Computed values

The (110) surface of BaSrMgIn in F-43m (11.7 Å film) was studied in r2SCAN+D3(BJ), where its N(E) within ~0.2 eV of E_F equals 0.614 states/eV per atom. a (0 1 0)-oriented ScHf₅C₆ surface in C2/m (14.7 Å film) was studied in r²SCAN, where its N(E) within ~0.2 eV of E_F equals 0.293 states/eV per atom. Within HSE06, CePtIn in P6̄2m is found to have a N(E) within ~0.2 eV of E_F of 0.354 states/eV per atom. A (101) slab of Hf₃Zn₂In (about 12 Å thick ({301} on the underlying tetragonal axes), with Al for the outermost Zn) was studied in HSEsol, where its N(E) within ~0.2 eV of E_F equals 0.649 states/eV per atom.